| formula | case | method | remark | result |
|---|---|---|---|---|
| Hhfac adsorbed on Ir(100) | Hhfac: hexafluoroacetylacetone (enol) | rev-vdW-DF2 | this method missed its lab check on binding energies | harmonic free energy of adsorption at 10 Pa and 200 °C -0.91 eV; harmonic free energy of adsorption at 10 Pa and 300 °C -0.59 eV; harmonic free energy of adsorption at 10 Pa and 400 °C -0.28 eV |
| Al(CH3)2I adsorbed on Al/Cu-terminated η2-CuAl(001) (axes b < c < a) | - | r2SCAN+rVV10//rev-vdW-DF2 | the same calculation in rev-vdW-DF2 missed its lab check on binding energies | harmonic free energy of adsorption at 10 Pa and 200 °C -0.47 eV; harmonic free energy of adsorption at 10 Pa and 300 °C -0.18 eV; harmonic free energy of adsorption at 10 Pa and 400 °C 0.10 eV |
| Al(CH3CH(CH2)CH3)Br2 adsorbed at the Al termination of D0₂₃ ZrAl3(110) | - | r2SCAN+rVV10//rev-vdW-DF2 | the same calculation in rev-vdW-DF2 missed its lab check on binding energies | harmonic free energy of adsorption at 10 Pa and 200 °C -0.86 eV; harmonic free energy of adsorption at 10 Pa and 300 °C -0.58 eV; harmonic free energy of adsorption at 10 Pa and 400 °C -0.30 eV |
| Ni(dmap)2 adsorbed on Al-terminated Ni2Al3(10-11) | dmap: 1-dimethylamino-2-propoxide | rev-vdW-DF2 | this method missed its lab check on binding energies | harmonic free energy of adsorption at 10 Pa and 200 °C -3.90 eV; harmonic free energy of adsorption at 10 Pa and 300 °C -3.60 eV; harmonic free energy of adsorption at 10 Pa and 400 °C -3.30 eV |
| Rh(C2H4)2(acac)(ads) on Rh(100) | acac: acetylacetonate | r2SCAN+rVV10//rev-vdW-DF2 | the same calculation in rev-vdW-DF2 missed its lab check on binding energies | harmonic free energy of adsorption at 10 Pa and 200 °C -2.26 eV; harmonic free energy of adsorption at 10 Pa and 300 °C -1.93 eV; harmonic free energy of adsorption at 10 Pa and 400 °C -1.60 eV |
| AlCl2I on the (101) face of Al/Cu-terminated θ-CuAl2 | - | RPBE//rev-vdW-DF2 | the same calculation in rev-vdW-DF2 missed its lab check on binding energies | harmonic free energy of adsorption at 10 Pa and 200 °C 0.47 eV; harmonic free energy of adsorption at 10 Pa and 300 °C 0.72 eV; harmonic free energy of adsorption at 10 Pa and 400 °C 0.98 eV |
| Ti(CH3)2Cp2 adsorbed on Si/Ti-terminated Ti5Si3(0001) | - | optB88-vdW//rev-vdW-DF2 | the same calculation in rev-vdW-DF2 missed its lab check on binding energies; the program warned about an electronic state | harmonic free energy of adsorption at 10 Pa and 200 °C -0.46 eV; harmonic free energy of adsorption at 10 Pa and 300 °C -0.17 eV; harmonic free energy of adsorption at 10 Pa and 400 °C 0.11 eV |
| SiH3Cl(ads) on the mixed Sc–Si termination of ScSi(010) (unit cell edges c < a < b) | - | optB88-vdW//rev-vdW-DF2 | the same calculation in rev-vdW-DF2 missed its lab check on binding energies; some starts fell apart, so it may be short-lived | harmonic free energy of adsorption at 10 Pa and 200 °C -0.08 eV; harmonic free energy of adsorption at 10 Pa and 300 °C 0.17 eV; harmonic free energy of adsorption at 10 Pa and 400 °C 0.42 eV |
| C2H2 surface species on a NiAl(100) slab with aluminum termination | - | r2SCAN+rVV10//rev-vdW-DF2 | the same calculation in rev-vdW-DF2 missed its lab check on binding energies | harmonic free energy of adsorption at 10 Pa and 200 °C -1.97 eV; harmonic free energy of adsorption at 10 Pa and 300 °C -1.71 eV; harmonic free energy of adsorption at 10 Pa and 400 °C -1.45 eV |
| SiF2 adsorbed on silicon-terminated ZrSi2(021) (lattice axes c < a < b) | - | RPBE//rev-vdW-DF2 | the same calculation in rev-vdW-DF2 missed its lab check on binding energies | harmonic free energy of adsorption at 10 Pa and 200 °C -0.42 eV; harmonic free energy of adsorption at 10 Pa and 300 °C -0.17 eV; harmonic free energy of adsorption at 10 Pa and 400 °C 0.08 eV |
| Al(N(CH3)2)2[CH3C(NCH3)2] surface species on the Al/Rh-terminated (110) facet of RhAl | Me-amd: N,N'-dimethylacetamidinate | optB88-vdW//rev-vdW-DF2 | the same calculation in rev-vdW-DF2 missed its lab check on binding energies | harmonic free energy of adsorption at 10 Pa and 400 °C -0.06 eV |
| CH2CHCHCO(ads) on RuAl(110) with Al/Ru termination | - | rev-vdW-DF2 | this method missed its lab check on binding energies | harmonic free energy of adsorption at 10 Pa and 200 °C -1.34 eV; harmonic free energy of adsorption at 10 Pa and 300 °C -1.03 eV; harmonic free energy of adsorption at 10 Pa and 400 °C -0.72 eV |
| surface-bound SiClF3 on (210)-oriented HfSi (silicon termination, axial lengths b < c < a) | - | rev-vdW-DF2 | this method missed its lab check on binding energies | harmonic free energy of adsorption at 10 Pa and 200 °C 0.75 eV; harmonic free energy of adsorption at 10 Pa and 300 °C 0.99 eV; harmonic free energy of adsorption at 10 Pa and 400 °C 1.22 eV |
| CH3NCHC(CH2)OH(ads) on the mixed Ni–Si termination of NiSi(010) (unit cell edges b < a < c) | - | rev-vdW-DF2 | this method missed its lab check on binding energies | harmonic free energy of adsorption at 10 Pa and 200 °C -1.24 eV; harmonic free energy of adsorption at 10 Pa and 300 °C -0.93 eV; harmonic free energy of adsorption at 10 Pa and 400 °C -0.63 eV |
| adsorbed SiHI3 on the Mo–Si-terminated t-MoSi2(110) surface (t = tetragonal) | - | optB88-vdW//rev-vdW-DF2 | the same calculation in rev-vdW-DF2 missed its lab check on binding energies; some starts fell apart, so it may be short-lived | harmonic free energy of adsorption at 10 Pa and 200 °C -1.70 eV; harmonic free energy of adsorption at 10 Pa and 300 °C -1.42 eV; harmonic free energy of adsorption at 10 Pa and 400 °C -1.15 eV |